β-Si₃N₄(0001) (6.0 NH₂/nm², 6.0 NH/nm²), C atom (in C4H12NSi; bonded to N and 3 C) of the adsorbed product of the step N-H* + SiH2(NHtBu)2 → N-SiH2(NHtBu)* + tBuNH2, adsorbed at a surface density of 0.67 × 10¹⁴ per cm²
functional: r²SCAN ΔSCF on r²SCAN+rVV10 geometries
remark: not checked against measurements; the product may have lower forms
initial-state part of the C 1s shift (relative to C bonded to N and 3 C in gaseous SiH2(NHtBu)2): -0.18 eV

shorted MIM capacitor with a wurtzite Al₀.₆₇Sc₀.₃₃N(0001) dielectric and Mo(110) electrodes, 8 cation planes thick, ordered alloy with zigzag chains of the rarer cation, bcc Mo strained to fit the film, abrupt single-domain model, with Ta in place of the metal of the electrode's first plane at its top interface, at the top electrode
functional: PBEsol on r²SCAN+rVV10 geometries
remark: the same calculation in r2SCAN+rVV10 missed its lab check; includes any change in the interface's bonding
change in electron barrier height on polarisation reversal (pointing away from the electrode minus towards it): -0.62 eV

HfZrO4 (P21), Pt on Zr's site, an ordered alloy
functional: HSE06
remark: the carriers may be the host's own; a charge may not be stable
maximum stable charge state, q_max: 3 e

amorphous ternary oxide containing gallium and zinc in a mole ratio of 1 to 5, Ga atom (bonded to 4 O; 3.53 Å from the defect) at an O vacancy holding one H (charge -1; as H on metal; the missing O was bonded to 2 Ga and 1 Zn; nearest metals Ga at 1.6 Å, Zn at 2.0 Å, Ga at 2.9 Å, Zn at 3.0 Å and Zn at 3.3 Å)
functional: r²SCAN
remark: not checked against measurements; a learned potential made the glass; metals trap two of the electrons, and in HSE06 such forms are almost never as stable as charge +1; without the cell's charged background, about 0.2 eV higher per unit of positive charge; with the core hole its sign may differ
initial-state chemical shift of the Ga 1s binding energy from its mean in the defect-free film: 0.06 eV
defect-induced initial-state shift in the Ga 1s binding energy of the same atom: -0.08 eV